Calculated properties

Formula, Space group, Case, Method, Remark, Substitution energy E_sub [eV]
Ga4PAs3, R3m, "Ge at the Ga position (site 4 of 4), in-plane biaxial strain of -0.5%, (0001) orientation (pseudocubic {111}), 1-in-16 substitution", SevenNet-0+D3(BJ) (machine-learned potential), -, 0.63
Si2CGe, P3m1, "P at the C position (site 3 of 4), on 1 of 12 sublattice sites", DFT-PBE, -, -0.57
MgCdSSe, R3m, "P substituting for S, 1 in 7", DFT (r2SCAN), doubtful: it includes the strain energy of another functional's geometry, 2.81
VMoS3Se, P3m1, "P at the Se position, on 1 of 4 sublattice sites", PBE+D3(BJ), -, 1.28
Si2GeSn, Pmm2, "vanadium at the Si position (next to 2 Si and 2 Sn), -2.4% (001) epitaxial strain ({001} in tetragonal indexing), dopant fraction 1/16", DFT-PBEsol, doubtful: it includes the strain energy of another functional's geometry, 2.51
In, Im-3m, "Pb substituting for In, 1 in 32", vdW-DF-cx, doubtful: it includes the strain energy of another functional's geometry, 0.09
WVN2, Pmm2, "Nb at the vanadium position, on 1 of 8 sublattice sites", revPBE, doubtful: it includes the strain energy of another functional's geometry, 0.52
Al2NP, R3m, "Ge at the P position, on 1 of 7 sublattice sites", DFT-PBE, -, 2.31
CdTe, Imm2, "Sb substituting for Te, under +1% of biaxial strain in the (110) plane, 1 in 16", DFT-PBE, -, 1.51
Ta2ZrC3, P-3m1, "Sc at the Zr position, on 1 of 4 sublattice sites", r2SCAN+rVV10, -, -0.10
Pt2Si, I4/mmm, "In substituting for Si, 1 in 8", MACE-MPA-0 (machine-learned potential), doubtful, 1.80
Si2N2O (disilicon dinitride oxide), Cmc21, "S at the N position, on 1 of 12 sublattice sites", MACE-MPA-0+D3(BJ) (machine-learned potential), -, 3.28
Ga2AsSb, P3m1, "Cd substituting for Ga (next to 3 As and 1 Sb), 1 in 18", r2SCAN+D3(BJ), doubtful: it includes the strain energy of another functional's geometry, 0.55
SnSi5, P-3m1, "Al substituting for Si (site 4 of 5), 1 in 30", PET-OMat-S (machine-learned potential), -, 0.40
In3AsSb2, P-3m1, "P substituting for As, 1 in 4", PET-OMAD-S (machine-learned potential), -, 0.11
AlGa5P4As2, P3m1, "Zn at the Ga position (site 3 of 5), on 1 of 15 sublattice sites", DFT (LDA), doubtful, 0.72
MgZnO2, P3m1, "Ga substituting for Zn (site 2 of 2), 1 in 8", DFT-PBEsol, -, 0.00
Ga2InN3, P3m1, "Ge at the Ga position (site 2 of 4), on 1 of 12 sublattice sites", PBE+D3, doubtful: it includes the strain energy of another functional's geometry, 1.55
BiSb3Te6, Cm, "As at the Te position (site 4 of 6), on 1 of 18 sublattice sites", DFT (LDA), doubtful: it includes the strain energy of another functional's geometry, 0.57
Hg6Si2O7, C2/m, "Ga substituting for Si, 1 in 4", SevenNet-0 (machine-learned potential), -, 4.00
LiPF6 (lithium hexafluorophosphate), R-3, "As at the P position, +3% biaxial strain in the (0001) plane (indexed on the ordered cell), 1 in 4", DFT (LDA), doubtful: it includes the strain energy of another functional's geometry, 3.26
Al2GaInO6, R3, "Si at the In position, on 1 of 4 sublattice sites", DFT-PBE, -, -0.29
GeSi9, R3m, "P at the Si position (site 4 of 9), on 1 of 36 sublattice sites", DFT (LDA), doubtful: it includes the strain energy of another functional's geometry, 0.12
MgCa3LiB3N6, R-3m, "O at the N position, on 1 of 12 sublattice sites", DFT (LDA), doubtful: it includes the strain energy of another functional's geometry, -1.55